DFT results

* GaMe2(OiPr) adsorbed on hydroxylated α-Al2O3(0001), with 15.3 bridging OH per nm², molecularly adsorbed at 0.73 per nm²: r²SCAN+rVV10 E_def(surface) 0.43 eV, ΔE_def of the adsorbate 0.84 eV, interaction energy (E_int) of the distorted fragments, adsorbate and surface -3.08 eV, Ec^nl contribution to E_ads -0.55 eV
* HexSH adsorbed on diamond(100)-(2×1), with one H on each dimer atom, molecularly adsorbed at 0.99 per nm²: r²SCAN+rVV10 E_def(surface) 0.00 eV, ΔE_def of the adsorbate 0.01 eV, interaction energy (E_int) of the distorted fragments, adsorbate and surface -0.57 eV, Ec^nl contribution to E_ads -0.47 eV
* HfCp2Me2 adsorbed on amorphous SiO2 with 4.1 OH per nm², coverage 0.69 per nm², intact: r²SCAN+rVV10 (remark: one small patch, and a learned potential made the glass; the surface is metastable, as it has a lower form) E_def(surface) 0.10 eV, ΔE_def of the adsorbate 0.08 eV, interaction energy (E_int) of the distorted fragments, adsorbate and surface -1.35 eV, Ec^nl contribution to E_ads -0.66 eV
* Br2 on a free-standing MoS2 monolayer, molecularly adsorbed at 0.72 per nm²: r²SCAN+rVV10 E_def(surface) 0.01 eV, ΔE_def of the adsorbate 0.03 eV, interaction energy (E_int) of the distorted fragments, adsorbate and surface -0.41 eV, Ec^nl contribution to E_ads -0.16 eV, zero-point energy change upon adsorption (ΔZPE) 0.01 eV, highest harmonic wavenumber of the adsorbate 263 cm^-1
* N2H4 adsorbed on amorphous InGaZnO4 with 6.9 OH per nm², coverage 0.86 per nm², intact: r²SCAN+rVV10 (remark: one small patch, and a learned potential made the glass; the surface is metastable, as it has a lower form) E_def(surface) 0.52 eV, ΔE_def of the adsorbate 0.09 eV, interaction energy (E_int) of the distorted fragments, adsorbate and surface -2.04 eV, Ec^nl contribution to E_ads -0.30 eV, zero-point energy change upon adsorption (ΔZPE) 0.11 eV, highest harmonic wavenumber of the adsorbate 3505 cm^-1
* EtSH adsorbed on 4H-SiC(0001), with one H on each top Si atom, molecularly adsorbed at 1.02 per nm²: r²SCAN+rVV10 E_def(surface) 0.00 eV, ΔE_def of the adsorbate 0.00 eV, interaction energy (E_int) of the distorted fragments, adsorbate and surface -0.25 eV, Ec^nl contribution to E_ads -0.19 eV
* EtCOOH adsorbed on W(110), with half a layer of O in threefold hollows (2×1), molecularly adsorbed at 0.88 per nm²: r²SCAN+rVV10 E_def(surface) 0.14 eV, ΔE_def of the adsorbate 0.35 eV, interaction energy (E_int) of the distorted fragments, adsorbate and surface -1.88 eV, Ec^nl contribution to E_ads -0.44 eV
* HfCp2Cl2 adsorbed on bare Mo(110), molecularly adsorbed at 0.89 per nm²: r²SCAN+rVV10 (remark: at best metastable, as a reacted form is lower in r2SCAN+rVV10) E_def(surface) 0.13 eV, ΔE_def of the adsorbate 1.54 eV, interaction energy (E_int) of the distorted fragments, adsorbate and surface -4.11 eV, Ec^nl contribution to E_ads -1.09 eV
* atomic H adsorbed on bare TiN(100), coverage 0.86 per nm²: r²SCAN+rVV10 E_def(surface) 0.42 eV, interaction energy (E_int) of the distorted fragments, adsorbate and surface -2.67 eV, Ec^nl contribution to E_ads -0.02 eV, zero-point energy change upon adsorption (ΔZPE) 0.16 eV, highest harmonic wavenumber of the adsorbate 1515 cm^-1
* EtI adsorbed on bare Ru(0001), molecularly adsorbed at 0.99 per nm²: r²SCAN+rVV10 (remark: at best metastable, as a reacted form is lower in r2SCAN+rVV10) E_def(surface) 0.07 eV, ΔE_def of the adsorbate 0.04 eV, interaction energy (E_int) of the distorted fragments, adsorbate and surface -1.73 eV, Ec^nl contribution to E_ads -0.50 eV
* HF adsorbed on Si0.5Ge0.5(100)-(2×1), with one Cl on each dimer atom, coverage 0.82 per nm², intact: r²SCAN+rVV10 (remark: one random arrangement of the alloy) E_def(surface) 0.05 eV, ΔE_def of the adsorbate 0.02 eV, interaction energy (E_int) of the distorted fragments, adsorbate and surface -0.48 eV, Ec^nl contribution to E_ads -0.12 eV, zero-point energy change upon adsorption (ΔZPE) 0.06 eV, highest harmonic wavenumber of the adsorbate 3533 cm^-1
* AlCl3 on NH2/NH-covered amorphous Si3N4 (4.3 and 4.3 per nm², respectively), molecularly adsorbed at 0.86 per nm²: r²SCAN+rVV10 (remark: one small patch, and a learned potential made the glass; the surface is metastable, as it has a lower form) E_def(surface) 0.58 eV, ΔE_def of the adsorbate 0.72 eV, interaction energy (E_int) of the distorted fragments, adsorbate and surface -3.83 eV, Ec^nl contribution to E_ads -0.35 eV, zero-point energy change upon adsorption (ΔZPE) 0.03 eV, highest harmonic wavenumber of the adsorbate 590 cm^-1
* Si2Cl6 at the CH3-terminated Si(111) surface, one CH3 per topmost Si, molecularly adsorbed at 0.87 per nm²: r²SCAN+rVV10 E_def(surface) 0.00 eV, ΔE_def of the adsorbate 0.07 eV, interaction energy (E_int) of the distorted fragments, adsorbate and surface -0.47 eV, Ec^nl contribution to E_ads -0.34 eV
* AlMe3 adsorbed on the bare niobium (110) surface, molecularly adsorbed at 0.81 per nm²: r²SCAN+rVV10 (remark: at best metastable, as a reacted form is lower in r2SCAN+rVV10) E_def(surface) 0.30 eV, ΔE_def of the adsorbate 3.45 eV, interaction energy (E_int) of the distorted fragments, adsorbate and surface -6.18 eV, Ec^nl contribution to E_ads -0.55 eV
* Cr(CO)6 adsorbed on Ir(111), with a quarter layer of O in fcc hollows (2×2), coverage 0.98 per nm², intact: r²SCAN+rVV10 (remark: at best metastable, as a reacted form is lower in r2SCAN+rVV10) E_def(surface) 0.01 eV, ΔE_def of the adsorbate 0.03 eV, interaction energy (E_int) of the distorted fragments, adsorbate and surface -0.81 eV, Ec^nl contribution to E_ads -0.59 eV
* Ta(NtBu)(NEt2)3 adsorbed on bare bixbyite Y2O3(111), molecularly adsorbed at 0.52 per nm²: r²SCAN+rVV10 E_def(surface) 0.75 eV, ΔE_def of the adsorbate 1.98 eV, interaction energy (E_int) of the distorted fragments, adsorbate and surface -5.62 eV, Ec^nl contribution to E_ads -1.29 eV
* OH adsorbed at the bare (110) facet of NiAl, molecularly adsorbed at 1.08 per nm²: r²SCAN+rVV10 (remark: a lower site may have been missed) E_def(surface) 0.11 eV, ΔE_def of the adsorbate 0.01 eV, interaction energy (E_int) of the distorted fragments, adsorbate and surface -3.85 eV, Ec^nl contribution to E_ads -0.11 eV, zero-point energy change upon adsorption (ΔZPE) 0.12 eV, highest harmonic wavenumber of the adsorbate 3737 cm^-1
* Hf(NMe2)4 adsorbed on a free monolayer of WSe2, coverage 0.66 per nm², intact: r²SCAN+rVV10 E_def(surface) 0.00 eV, ΔE_def of the adsorbate 0.11 eV, interaction energy (E_int) of the distorted fragments, adsorbate and surface -0.82 eV, Ec^nl contribution to E_ads -0.64 eV
* MoF6 on unpassivated, bare Rh(111), molecularly adsorbed at 1.01 per nm²: r²SCAN+rVV10 E_def(surface) 0.16 eV, ΔE_def of the adsorbate 4.51 eV, interaction energy (E_int) of the distorted fragments, adsorbate and surface -6.11 eV, Ec^nl contribution to E_ads -0.59 eV
* HfCp2Me2 adsorbed on bare θ-TaN(0001), ending in Ta, coverage 1.12 per nm², intact: r²SCAN+rVV10 (remark: partly dissociated, with a bond stretched by over 18%; the surface is metastable, as it has a lower form; at best metastable, as a reacted form is lower in r2SCAN+rVV10) E_def(surface) 0.14 eV, ΔE_def of the adsorbate 4.79 eV, interaction energy (E_int) of the distorted fragments, adsorbate and surface -8.04 eV, Ec^nl contribution to E_ads -0.94 eV
* CH2 on bare TiO2 anatase (101), molecularly adsorbed at 0.86 per nm²: r²SCAN+rVV10 E_def(surface) 0.89 eV, ΔE_def of the adsorbate 0.13 eV, interaction energy (E_int) of the distorted fragments, adsorbate and surface -3.95 eV, Ec^nl contribution to E_ads -0.13 eV, zero-point energy change upon adsorption (ΔZPE) 0.26 eV, highest harmonic wavenumber of the adsorbate 3150 cm^-1
* atomic H adsorbed on bare NiSi(010), in the setting Pnma, whose b is the shortest axis, coverage of 0.89 nm⁻²: r²SCAN+rVV10 (remark: the thin slab distorts; the surface is metastable, as it has a lower form) E_def(surface) 0.08 eV, interaction energy (E_int) of the distorted fragments, adsorbate and surface -3.09 eV, Ec^nl contribution to E_ads -0.03 eV, zero-point energy change upon adsorption (ΔZPE) 0.20 eV, highest harmonic wavenumber of the adsorbate 2089 cm^-1
* HfCp(NMe2)3 adsorbed on bare β-Ga2O3(010), molecularly adsorbed at 0.73 per nm²: r²SCAN+rVV10 (remark: partly dissociated, with a bond stretched by over 18%; the surface is metastable, as it has a lower form; a bond of the surface opens) E_def(surface) 2.70 eV, ΔE_def of the adsorbate 4.88 eV, interaction energy (E_int) of the distorted fragments, adsorbate and surface -11.72 eV, Ec^nl contribution to E_ads -1.13 eV
* AlMe2Cl adsorbed on bare TaC(100), coverage 0.78 per nm², intact: r²SCAN+rVV10 E_def(surface) 0.30 eV, ΔE_def of the adsorbate 1.00 eV, interaction energy (E_int) of the distorted fragments, adsorbate and surface -3.73 eV, Ec^nl contribution to E_ads -0.52 eV